| Compound | Method | Minimum Ta–Ta separation [Å] |
|---|---|---|
| Σ19 (116)[1-10] symmetric tilt grain boundary in bcc Ta | r2SCAN | 2.54 |